Calculated properties

compound & symmetry & system & functional & remark & electron band mass [m_e] & observed \\
\hline
YTaN2O & P4mm & - & TASK & - & 0.31 & - \\
Sn4Hg2S3Te3 & Pm & at 3 GPa & PBEsol & doubtful: the gap is so narrow that the bands may be inverted & 0.15 & - \\
Mo3Se3S2Te & Cm & - & TASK & - & 0.84 & - \\
rocksaline MgMoN2 & - & -1.5% biaxial strain in the (0001) plane & LDA & - & 0.67 & - \\
Mg2CdI6 & C2/m & at 4 GPa & rev-vdW-DF2 & - & 0.50 & - \\
Na5H4F & R-3m & -1% biaxial strain in the (0001) plane & vdW-DF & - & 0.53 & - \\
Pb3O4 & Pbam & -1% biaxial strain in the (001) plane & r2SCAN & - & 0.55 & - \\
SrY2Se4 & P2/m & - & GLLB-SC & - & 0.48 & - \\
Ag2MgSiO4 & I-4 & at 6 GPa & SCAN & - & 0.39 & - \\
Ag2ZnSiS4 & Pc & +1% uniaxial strain along [001] & HSE06 & - & 0.23 & - \\
Kr & P6_3/mmc & - & HSE06+D3 & - & 0.52 & Kr (solid, Fm-3m): electron mass = 0.5 m_e (from Wannier series of methyl iodide impurity, impurity absorption spectra) \\
KNbO3 & P4mm & -2% biaxial strain in the (110) plane & HSE06 & - & 0.42 & - \\
GeSe2 & I-42d & - & r2SCAN & - & 0.66 & - \\
La2Si2O7 & C2/m & - & r2SCAN & - & 0.67 & - \\
WMo2Se4Te2 & P3m1 & +2.4% uniaxial strain along [11-20] & r2SCAN+D3(BJ) & - & 0.65 & - \\
RbAlSe2O8 & P-3m1 & - & PBEsol+D3 & - & 0.47 & - \\
SrTiV2O8 & P-3m1 & +3.6% biaxial strain in the (11-20) plane, other dimensions held & r2SCAN & - & 1.13 & - \\
MgAlInSiO6 & R3 & - & mBJ & - & 0.43 & - \\
CdHgZn3Se5 & Imm2 & +3% biaxial strain in the (001) plane & r2SCAN & - & 0.09 & - \\
CN & Pnnm & at 8 GPa & HSE06 & doubtful: the k-points may have missed a band edge, or a crossing of bands & 1.00 & - \\
Zn4TaNbO9 & P3c1 & - & r2SCAN & - & 0.70 & - \\
In2Al4As5Sb & P3m1 & - & r2SCAN & - & 0.10 & - \\
C2H6S2 & P2_12_12_1 & +1.5% shear strain between [100] and [010] & HISS & - & 1.38 & - \\
CH3Cl & P2_1/c & at 2 GPa & rVV10 & - & 1.38 & - \\